Calculated properties

We ran MACE-MPA-0 (machine-learned potential) on tetragonal SrAg2Te2 (space group No. 139) (remark: without LO-TO splitting) and found that its highest zone-center phonon is 124 cm⁻¹. We ran PET-OMat-S (machine-learned potential) on rhombohedral Zn5Hg2Se7 (space group No. 160) (remark: without LO-TO splitting) and found that its highest zone-center phonon is 220 cm⁻¹. When rhombohedral CdNiC2O6 (space group No. 148) is calculated with SevenNet-0 (machine-learned potential) (remark: without LO-TO splitting), the highest zone-center phonon is 1347 cm⁻¹. We ran SevenNet-l3i5 (machine-learned potential) on orthorhombic Pt5NiGe3 (space group No. 38) (remark: without LO-TO splitting) and found that its highest zone-center phonon is 262 cm⁻¹.